Q: What does r2SCAN meta-GGA give for Zr2InB3 [P-3m1]?
A: The ΔEf is -0.83 eV/atom.

Task: estimate the r2SCAN meta-GGA result for Zr3Ge2C2 [R-3m].
Answer: ΔEf -0.68 eV/atom

Q: What does r2SCAN meta-GGA give for Ni3Al2Si [P4/mmm, #123]?
A: The ΔEf is -0.58 eV/atom.

Q: What does r2SCAN meta-GGA give for FeRu2Al3 [Cmmm, #65] (spin-restricted)?
A: The ΔEf is -0.48 eV/atom.

Q: What does r2SCAN meta-GGA give for Ba10Ag9Te15 [Cm]?
A: The ΔEf is -1.26 eV/atom.

Task: estimate the r2SCAN meta-GGA result for CoRu3 [P-6m2, #187].
Answer: ΔEf 0.11 eV/atom

Q: What does r2SCAN meta-GGA give for TiNiGe [Pnma]?
A: The ΔEf is -0.70 eV/atom.

Task: estimate the r2SCAN meta-GGA result for VFe2Zn [Fm-3m, #225].
Answer: ΔEf 0.03 eV/atom